Simulation summary

1. indium substituting for silicon near the interface of amorphous SiO₂ on amorphous InGaZnO₄, z = 5.8 Å into a-SiO₂ (z = 0 at interface 2), bonding neighbors: 4 O: DFT-r2SCAN (remark: one site in one model; a metastable level in HSE06; the same calculation in HSE06 missed its lab check) thermodynamic transition level ε(0/-1) relative to the valence band maximum of amorphous InGaZnO₄ 0.23 eV
2. carbon substituting for oxygen near the interface of amorphous Al₂O₃ on amorphous InGaZnO₄, d_int = 6.9 Å (in a-InGaZnO₄, from interface #1): DFT-r2SCAN (remark: one site in one model; one charge is only metastable; the glass itself may hold the carrier; includes a wider rearrangement of the stack; an unsure charge correction; the same calculation in HSE06 missed its lab check) thermodynamic transition level ε(+6/+4) relative to the valence band maximum of amorphous InGaZnO₄ 2.23 eV